Task: estimate the PBEsol on HSE06 geometries result for Os_Ga in wurtzite GaN (net charge +2, electron spin 1/2, roughly Cs local symmetry).
Answer: summed spin population Σρ(Ga) 0.10 electrons, summed spin population Σρ(N) 0.35 electrons and summed spin population Σρ(Os) 0.55 electrons

Q: What does DD-PBE0 on HSE06 geometries give for the Ga_Hf-H_i complex in HfZrO4 [Pc] (polar orthorhombic polymorph, (001) planes occupied alternately by hafnium and zirconium, defect with net charge -1, electron spin 1/2 and symmetry close to C1) (remark: this charge is never the stable one)?
A: The summed spin population Σρ(Ga) is 0.31 electrons, the summed spin population Σρ(H) is 0.23 electrons, the summed spin population Σρ(Hf) is 0.03 electrons, the summed spin population Σρ(O) is 0.39 electrons and the summed spin population Σρ(Zr) is 0.05 electrons.

Q: What does DD-PBE0 on HSE06 geometries give for the Ga_Si-Ga_Si complex in alpha-quartz SiO2 (q = -1, S = 1/2, approximately C1 symmetry)?
A: The summed spin population Σρ(Ga) is -0.01 electrons, the summed spin population Σρ(O) is 1.01 electrons and the summed spin population Σρ(Si) is 0.00 electrons.